{"compound": "a-SiO2 (4.1 OH/nm²)", "system": "reaction O-H* + O-GaCl2* → (O)2GaCl* + HCl (later ligand exchange; following O-H* + GaCl3 → O-GaCl2* + HCl; the grafted Ga is bonded to one O and one OH of the surface), 1.45 nm² supercell", "method": "HSE06-D3(BJ)//r2SCAN+rVV10 with a ωB97M-V cluster correction", "remark": "r2SCAN+rVV10 missed its lab check on barriers; one patch of a glass that a learned potential made; other bonds change too", "back-reaction barrier from the surface-bound products [eV]": 0.26, "overall E_a (max. rise from any state to a later state, incl. desorption) [eV]": 1.81}
{"compound": "β-Si3N4(0001) with 6.0 NH2 and 6.0 NH per nm²", "system": "reaction N-SiH3* + N2H4 → N-SiH2(NHNH2)* + H2 (co-reactant's ligand exchange; following N-H* + SiH3(NiPr2) → N-SiH3* + HNiPr2; the grafted Si is bonded to one NH of the surface), 1.50 nm² cell", "method": "r2SCAN+rVV10", "remark": "this method missed its lab check on barriers; a higher saddle may lie on the way; the saddle covers only a later part of the step; the saddle covers only part of the step", "back-reaction barrier from the surface-bound products [eV]": 1.36}
{"compound": "threefold-coordinated Si atom with one dangling bond and three O neighbours, near the interface between SiO2 and Si0.5Ge0.5(001) strained to the Si lattice", "system": "3.6 Å into the amorphous SiO2 from interface 2, total charge 0, reaction: Si-H + NH3 → Si-NH2 + H2", "method": "r2SCAN+rVV10", "remark": "one path at one site in one model; the products have a lower arrangement; not checked against measurements", "reverse reaction barrier [eV]": 1.67}
{"compound": "bare Si0.5Ge0.5(100) in the p(2×2) buckled-dimer reconstruction", "system": "etch step (*Ge)(*Si)(*SiI)GeI → (*Ge)(*Si)GeI2 + *Si (I moving from its neighbour; once the site has reacted with 1 I2), 1.22 nm² surface cell", "method": "rev-vdW-DF2//r2SCAN+rVV10", "remark": "r2SCAN+rVV10 missed its lab check on barriers; a higher saddle may lie on the way; one random arrangement of the alloy; other bonds change too; the product isn't quite the equation's; the saddle covers only a later part of the step; the saddle covers only part of the step", "reverse barrier height [eV]": 0.04}